DFT results

Compound, Case, Functional, Al-O Wiberg bond order (bond to the leaving group), Intrinsic atomic orbital charge on the central Al [e], Intrinsic atomic orbital charge on the leaving O [e]
third TS in the aqueous-phase Al-O bond cleavage of Al(OH)2(H2O)-OAl(OH)2(H2O) (a cluster model of Al2O3) by H2O2 without breaking its O-O bond, "3 further explicit waters, etchant at 1 mol/L, a path on which the metal first binds the new group; at this point: Al-O breaks and H transfer", ωB97M-V/SMD//B3LYP-D4, 0.13, 1.51, -0.88